Relaxed structures from a DFT study of SiH3SiH2SiH2 adsorbed on Ni/Si-terminated NiSi(111) precovered with 0.6 iPr-dad per nm²

They can include metastable forms and reference structures, such as a clean host or a free molecule. Learned potentials proposed many of the starting structures, and made any amorphous part.

A slab (C8H23N2Ni56Si67), relaxed in rev-vdW-DF2 with the first 68 atoms held:
156
Lattice="12.7812 0 0 -2.3901 12.0786 0 0 0 25" pbc="T T F"
Si 12.391 1.375 6
Si 5.402 4.395 6
Si 11.195 7.415 6
Si 4.207 10.434 6
Ni 7.761 0.351 6.214
Ni 0.773 3.371 6.214
Ni 6.566 6.391 6.214
Ni -0.422 9.41 6.214
Si 2.795 2.331 6.349
Si 8.588 5.351 6.349
Si 1.6 8.37 6.349
Si 7.393 11.39 6.349
Si 8.068 2.721 6.425
Si 1.08 5.741 6.425
Si 6.873 8.76 6.425
Si -0.115 11.78 6.425
Ni 10.09 1.681 6.56
Ni 3.102 4.701 6.56
Ni 8.895 7.721 6.56
Ni 1.907 10.74 6.56
Si 5.46 0.657 6.774
Si 11.253 3.677 6.774
Si 4.265 6.697 6.774
Si 10.058 9.716 6.774
Ni 4.741 2.824 7.511
Ni 10.534 5.844 7.511
Ni 3.546 8.863 7.511
Ni 9.339 11.883 7.511
Ni 1.213 1.257 7.78
Ni 7.007 4.277 7.78
Ni 0.018 7.296 7.78
Ni 5.811 10.316 7.78
Si 7.483 0.404 8.517
Si 0.494 3.424 8.517
Si 6.288 6.443 8.517
Si -0.701 9.463 8.517
Ni 8.646 2.4 8.731
Ni 1.658 5.42 8.731
Ni 7.451 8.439 8.731
Ni 0.463 11.459 8.731
Si 10.668 1.36 8.866
Si 3.16 1.75 8.942
Si 3.68 4.379 8.866
Si 8.953 4.77 8.942
Si 9.473 7.399 8.866
Si 1.965 7.789 8.942
Si 2.485 10.419 8.866
Si 7.758 10.809 8.942
Ni 5.182 0.71 9.077
Ni 10.975 3.73 9.077
Ni 3.987 6.749 9.077
Ni 9.78 9.769 9.077
Si 6.345 2.706 9.291
Si -0.643 5.725 9.291
Si 5.15 8.745 9.291
Si -1.838 11.765 9.291
Ni -0.167 1.853 10.028
Ni 5.627 4.873 10.028
Ni -1.362 7.892 10.028
Ni 4.432 10.912 10.028
Ni 9.087 0.286 10.296
Ni 2.099 3.305 10.296
Ni 7.892 6.325 10.296
Ni 0.903 9.345 10.296
Si 8.368 2.453 11.033
Si 1.38 5.472 11.033
Si 7.173 8.492 11.033
Si 0.185 11.512 11.033
Ni 3.726 1.422 11.234
Ni 9.512 4.451 11.25
Ni 8.34 10.476 11.22
Ni 2.539 7.494 11.253
Si 5.742 0.361 11.407
Si 11.526 3.374 11.417
Si 4.556 6.417 11.407
Si 9.832 6.825 11.422
Si 10.364 9.448 11.406
Si 11.021 0.755 11.498
Ni 6.042 2.726 11.548
Si 4.03 3.798 11.457
Si 2.851 9.845 11.462
Ni -0.931 5.752 11.584
Ni 4.87 8.788 11.584
Ni -2.115 11.799 11.576
Si 0.261 7.745 11.739
Si 1.44 1.74 11.778
Si 6.058 10.783 11.791
Si 7.216 4.738 11.852
Ni 7.695 0.882 12.524
Ni 0.687 3.912 12.53
Ni 6.488 6.927 12.578
Ni -0.548 9.977 12.688
Ni 2.946 5.351 12.825
Ni 8.772 8.381 12.822
Ni 1.75 11.391 12.847
Ni 9.935 2.313 12.858
Si 3.378 1.369 13.63
Si 9.198 4.385 13.622
Ni 10.313 6.456 13.635
Si 8.047 10.437 13.616
Ni 11.556 0.453 13.733
Ni 4.506 3.462 13.672
Si 2.264 7.404 13.669
Ni 3.326 9.501 13.687
Si 6.431 2.321 13.898
Ni -0.083 7.521 13.904
Ni 1.057 1.732 13.966
Si 11.866 2.836 14.043
Si -0.597 5.283 13.984
Si 4.87 5.855 13.969
Si 5.305 8.426 13.953
Si 10.742 8.707 13.992
Ni 5.665 10.69 13.978
Si -1.538 11.596 14.021
Si 3.72 11.89 13.962
Ni 6.853 4.626 14.136
Si 2.303 3.597 14.234
Si 8.126 6.681 14.21
Si 1.102 9.559 14.223
Si 9.308 0.507 14.255
N 10.771 9.358 15.616
H 6.776 4.462 15.832
C -1.498 10.687 15.857
N 0.914 10.189 15.976
H 2.978 10.014 16.093
Si 7.343 5.899 16.249
H 9.838 7.671 16.32
H 2.699 5.957 16.393
H 8.133 9.489 16.403
C -0.16 10.812 16.409
H -2.197 11.307 16.442
H 4.733 0.358 16.579
C 10.125 8.654 16.74
C 2.165 10.271 16.797
H 5.295 8.279 17.049
H 8.485 5.48 17.132
C 8.851 9.35 17.227
H -0.021 11.534 17.223
H 4.029 4.116 17.291
H 1.924 8.204 17.435
C 2.445 11.662 17.356
Si 3.655 5.553 17.472
Si 5.598 6.88 17.488
H -0.785 7.856 17.509
H 9.065 10.338 17.666
H 3.482 11.688 17.721
C 11.108 8.389 17.88
C 2.112 9.194 17.878
H 8.367 8.745 18.009
H 1.792 11.919 18.204
H 3.073 9.159 18.412
H -1.349 9.33 18.354
H 1.315 9.406 18.607
H 10.629 7.774 18.657
H 2.946 5.692 18.785
H 6.094 6.976 18.906

A slab (C8H23N2Ni56Si67), relaxed in rev-vdW-DF2 with the first 68 atoms held:
156
Lattice="12.7812 0 0 -2.3901 12.0786 0 0 0 25" pbc="T T F"
Si 12.391 1.375 6
Si 5.402 4.395 6
Si 11.195 7.415 6
Si 4.207 10.434 6
Ni 7.761 0.351 6.214
Ni 0.773 3.371 6.214
Ni 6.566 6.391 6.214
Ni -0.422 9.41 6.214
Si 2.795 2.331 6.349
Si 8.588 5.351 6.349
Si 1.6 8.37 6.349
Si 7.393 11.39 6.349
Si 8.068 2.721 6.425
Si 1.08 5.741 6.425
Si 6.873 8.76 6.425
Si -0.115 11.78 6.425
Ni 10.09 1.681 6.56
Ni 3.102 4.701 6.56
Ni 8.895 7.721 6.56
Ni 1.907 10.74 6.56
Si 5.46 0.657 6.774
Si 11.253 3.677 6.774
Si 4.265 6.697 6.774
Si 10.058 9.716 6.774
Ni 4.741 2.824 7.511
Ni 10.534 5.844 7.511
Ni 3.546 8.863 7.511
Ni 9.339 11.883 7.511
Ni 1.213 1.257 7.78
Ni 7.007 4.277 7.78
Ni 0.018 7.296 7.78
Ni 5.811 10.316 7.78
Si 7.483 0.404 8.517
Si 0.494 3.424 8.517
Si 6.288 6.443 8.517
Si -0.701 9.463 8.517
Ni 8.646 2.4 8.731
Ni 1.658 5.42 8.731
Ni 7.451 8.439 8.731
Ni 0.463 11.459 8.731
Si 10.668 1.36 8.866
Si 3.16 1.75 8.942
Si 3.68 4.379 8.866
Si 8.953 4.77 8.942
Si 9.473 7.399 8.866
Si 1.965 7.789 8.942
Si 2.485 10.419 8.866
Si 7.758 10.809 8.942
Ni 5.182 0.71 9.077
Ni 10.975 3.73 9.077
Ni 3.987 6.749 9.077
Ni 9.78 9.769 9.077
Si 6.345 2.706 9.291
Si -0.643 5.725 9.291
Si 5.15 8.745 9.291
Si -1.838 11.765 9.291
Ni -0.167 1.853 10.028
Ni 5.627 4.873 10.028
Ni -1.362 7.892 10.028
Ni 4.432 10.912 10.028
Ni 9.087 0.286 10.296
Ni 2.099 3.305 10.296
Ni 7.892 6.325 10.296
Ni 0.903 9.345 10.296
Si 8.368 2.453 11.033
Si 1.38 5.472 11.033
Si 7.173 8.492 11.033
Si 0.185 11.512 11.033
Ni 3.729 1.421 11.229
Ni 2.54 7.476 11.246
Ni 8.326 10.48 11.231
Ni 9.524 4.47 11.259
Si 5.747 0.359 11.413
Si 11.532 3.385 11.413
Si 4.029 3.793 11.445
Si 4.543 6.418 11.415
Si 10.348 9.431 11.415
Si 11.02 0.768 11.494
Si 9.837 6.832 11.451
Si 2.854 9.819 11.469
Ni 6.059 2.731 11.576
Ni -0.929 5.77 11.583
Ni 4.877 8.774 11.583
Ni -2.123 11.797 11.578
Si 7.244 4.723 11.735
Si 1.437 1.723 11.796
Si 0.26 7.757 11.766
Si 6.041 10.798 11.778
Ni 7.685 0.89 12.538
Ni 0.691 3.899 12.528
Ni -0.492 9.942 12.572
Ni 6.422 6.944 12.681
Ni 8.729 8.367 12.841
Ni 1.763 11.365 12.817
Ni 9.946 2.337 12.857
Ni 2.945 5.319 12.853
Si 3.384 1.308 13.628
Si 2.216 7.416 13.638
Si 7.992 10.432 13.628
Ni 11.51 0.449 13.721
Ni 4.495 3.406 13.654
Si 9.235 4.379 13.673
Ni 10.291 6.471 13.67
Ni 3.37 9.495 13.703
Ni 6.887 4.483 13.894
Si -0.54 5.354 13.948
Ni -0.154 7.624 13.93
Ni 1.047 1.604 13.995
Si 6.371 2.24 13.978
Si 11.902 2.835 14.021
Si 4.926 5.664 13.977
Si 5.434 8.555 14.03
Si 10.691 8.856 13.951
Ni 5.664 10.771 13.967
Si -1.709 11.411 13.954
Si 3.68 11.864 14.023
Si 2.292 3.511 14.224
Si 8.071 6.527 14.211
Si 9.297 0.566 14.254
Si 1.116 9.613 14.262
N 4.967 6.293 15.607
C 5.471 7.624 15.856
N 7.883 7.133 15.976
H 9.957 7.162 16.039
H 4.23 0.951 16.131
H 4.023 4.597 16.283
H 2.356 6.448 16.422
C 6.808 7.747 16.415
H 4.768 8.234 16.448
Si 0.722 10.04 16.553
C 4.328 5.566 16.724
C 9.142 7.184 16.785
H -0.708 9.753 16.91
H 9.139 5.012 16.977
H 9.16 9.355 17.007
Si 3.599 0.168 17.246
H 0.48 0.963 17.163
C 3.066 6.259 17.242
H 6.94 8.456 17.24
H 6.2 4.728 17.444
H 1.554 9.091 17.366
C 9.235 5.904 17.614
C 9.301 8.448 17.617
H 3.293 7.219 17.731
C 5.326 5.266 17.84
Si 1.672 1.281 18.003
H 1.875 2.765 18.006
H 2.567 5.617 17.984
H 10.326 8.47 18.013
H 10.212 5.862 18.117
H 5.673 6.194 18.326
H 4.596 0.141 18.368
H 8.443 5.873 18.379
H 8.616 8.482 18.479
H 4.852 4.644 18.615
H 1.391 0.85 19.409

A slab (C8H23N2Ni56Si67), relaxed in rev-vdW-DF2 with the first 68 atoms held:
156
Lattice="12.7812 0 0 -2.3901 12.0786 0 0 0 25" pbc="T T F"
Si 12.391 1.375 6
Si 5.402 4.395 6
Si 11.195 7.415 6
Si 4.207 10.434 6
Ni 7.761 0.351 6.214
Ni 0.773 3.371 6.214
Ni 6.566 6.391 6.214
Ni -0.422 9.41 6.214
Si 2.795 2.331 6.349
Si 8.588 5.351 6.349
Si 1.6 8.37 6.349
Si 7.393 11.39 6.349
Si 8.068 2.721 6.425
Si 1.08 5.741 6.425
Si 6.873 8.76 6.425
Si -0.115 11.78 6.425
Ni 10.09 1.681 6.56
Ni 3.102 4.701 6.56
Ni 8.895 7.721 6.56
Ni 1.907 10.74 6.56
Si 5.46 0.657 6.774
Si 11.253 3.677 6.774
Si 4.265 6.697 6.774
Si 10.058 9.716 6.774
Ni 4.741 2.824 7.511
Ni 10.534 5.844 7.511
Ni 3.546 8.863 7.511
Ni 9.339 11.883 7.511
Ni 1.213 1.257 7.78
Ni 7.007 4.277 7.78
Ni 0.018 7.296 7.78
Ni 5.811 10.316 7.78
Si 7.483 0.404 8.517
Si 0.494 3.424 8.517
Si 6.288 6.443 8.517
Si -0.701 9.463 8.517
Ni 8.646 2.4 8.731
Ni 1.658 5.42 8.731
Ni 7.451 8.439 8.731
Ni 0.463 11.459 8.731
Si 10.668 1.36 8.866
Si 3.16 1.75 8.942
Si 3.68 4.379 8.866
Si 8.953 4.77 8.942
Si 9.473 7.399 8.866
Si 1.965 7.789 8.942
Si 2.485 10.419 8.866
Si 7.758 10.809 8.942
Ni 5.182 0.71 9.077
Ni 10.975 3.73 9.077
Ni 3.987 6.749 9.077
Ni 9.78 9.769 9.077
Si 6.345 2.706 9.291
Si -0.643 5.725 9.291
Si 5.15 8.745 9.291
Si -1.838 11.765 9.291
Ni -0.167 1.853 10.028
Ni 5.627 4.873 10.028
Ni -1.362 7.892 10.028
Ni 4.432 10.912 10.028
Ni 9.087 0.286 10.296
Ni 2.099 3.305 10.296
Ni 7.892 6.325 10.296
Ni 0.903 9.345 10.296
Si 8.368 2.453 11.033
Si 1.38 5.472 11.033
Si 7.173 8.492 11.033
Si 0.185 11.512 11.033
Ni 3.727 1.42 11.233
Ni 8.34 10.479 11.225
Ni 9.511 4.452 11.252
Ni 2.541 7.492 11.255
Si 5.746 0.36 11.413
Si 11.528 3.376 11.418
Si 4.559 6.421 11.398
Si 9.834 6.823 11.418
Si 10.361 9.446 11.407
Si 11.028 0.758 11.486
Ni 6.042 2.728 11.547
Si 4.029 3.797 11.456
Si 2.854 9.846 11.457
Ni -0.927 5.751 11.583
Ni 4.874 8.787 11.591
Ni -2.113 11.798 11.578
Si 0.261 7.744 11.735
Si 1.44 1.74 11.777
Si 6.056 10.784 11.791
Si 7.216 4.741 11.851
Ni 7.691 0.894 12.542
Ni 0.69 3.907 12.53
Ni 6.488 6.93 12.591
Ni -0.546 9.972 12.681
Ni 9.941 2.311 12.845
Ni 2.939 5.346 12.827
Ni 8.773 8.373 12.826
Ni 1.75 11.39 12.846
Si 3.381 1.37 13.627
Si 9.194 4.373 13.622
Ni 10.325 6.447 13.624
Si 8.047 10.418 13.623
Ni 11.564 0.44 13.723
Ni 4.495 3.465 13.675
Si 2.27 7.406 13.665
Ni 3.328 9.502 13.678
Si 6.418 2.332 13.9
Si 4.858 5.857 13.942
Ni -0.078 7.51 13.899
Ni 1.058 1.725 13.965
Si -0.591 5.273 13.985
Si 5.302 8.429 13.972
Si 10.749 8.699 13.99
Ni 5.661 10.691 13.979
Si -1.524 11.59 14.019
Si 3.713 11.892 13.972
Si 11.866 2.828 14.05
Ni 6.829 4.643 14.135
Si 9.325 0.493 14.21
Si 8.15 6.663 14.213
Si 1.103 9.55 14.21
Si 2.295 3.594 14.252
N 10.785 9.356 15.614
H 6.658 4.505 15.808
C -1.476 10.684 15.852
H 3 10.08 16.028
N 0.93 10.165 15.971
H 8.828 1.98 16.145
Si 7.459 5.82 16.256
H 9.86 7.672 16.328
H 8.15 9.486 16.398
C -0.136 10.796 16.409
H -2.17 11.306 16.441
C 10.143 8.658 16.743
H 4.693 0.312 16.801
C 2.193 10.212 16.772
H 10.512 5.16 17.04
H 6.414 6.553 17.046
H 2.077 8.07 17.147
C 8.865 9.352 17.225
H 0.008 11.51 17.229
H -0.768 7.864 17.518
C 2.43 11.537 17.485
Si 8.8 2.512 17.553
Si 9.148 4.833 17.564
C 2.224 9.005 17.708
H 9.076 10.341 17.663
H 3.468 11.553 17.848
C -1.653 8.406 17.884
H 8.378 8.745 18.004
H 7.453 2.208 18.133
H 3.202 8.954 18.21
H 9.833 1.772 18.343
H -1.324 9.353 18.343
H 1.776 11.676 18.36
H 1.439 9.08 18.475
H 10.651 7.805 18.673
H 9.06 5.355 18.969
